Computed values

formula; symmetry; case; functional; lattice thermal conductivity along c at 300 K by the Boltzmann equation in r2SCAN [W/(m K)]
Sn2TeS; Pmn21; temperature: 300; r2SCAN+rVV10; 1.03